Simulation summary

We ran rVV10 on a two-dimensional structure of ordered MoS1.2Se0.8 [Cm] (1 layer thick) and found that its energy of cleavage is 0.45 J m-2.
We ran WC on Y2VAsO8 [I-4m2] and found that its computed energy gap is 3.45 eV.